- B2Be8Cl5F17 (#6): HSE06 theoretical min. direct gap 6.41 eV
- Hf4AlN2 (Cmcm): r2SCAN mean atomic volume 15.1 Å³ per atom